harmonic transition-state theory on RPBE//rev-vdW-DF2 run on step HCOOH* → HCOO* + H* on hfac-precovered Ir(111) (1.9 hfac/nm²), 1.61 nm² cell, hfac: hexafluoroacetylacetonate (remark: the reactant is unbound in this method, so this means little) finished: log10 of the forward rate constant in s⁻¹ (200 °C) = 8.5, log10 of the forward rate constant in s⁻¹ (300 °C) = 9.2, log10 of the forward rate constant in s⁻¹ (400 °C) = 9.8
harmonic transition-state theory on optB88-vdW//rev-vdW-DF2 run on reaction Ru(PhEt)* + O* → Ru* + cyclo[C(CH2CH3)CH(O)CHCHCHCH]* on Ru(10-11), PhEt: ethylbenzene (remark: the same calculation in rev-vdW-DF2 missed its lab check on barriers; the saddle is only one stage's, and another may be higher; DFT didn't follow the whole path) finished: log10 of the forward rate constant in s⁻¹ (200 °C, per site at unit coverages) = -13.4, log10 of the forward rate constant in s⁻¹ (300 °C, per site at unit coverages) = -8.9, log10 of the forward rate constant in s⁻¹ (400 °C, per site at unit coverages) = -5.8, log10 of the backward rate constant in s⁻¹ (300 °C, per site at unit coverages) = 0.0
harmonic transition-state theory on RPBE//rev-vdW-DF2 run on CCCHCHO* + O* → CCCHCO* + OH* step on the (100) surface of Rh finished: log10 of the forward rate constant in s⁻¹ (200 °C, per site at unit coverages) = -1.3, log10 of the forward rate constant in s⁻¹ (300 °C, per site at unit coverages) = 1.2, log10 of the forward rate constant in s⁻¹ (400 °C, per site at unit coverages) = 2.9, log10 of the backward rate constant in s⁻¹ (300 °C, per site at unit coverages) = -1.5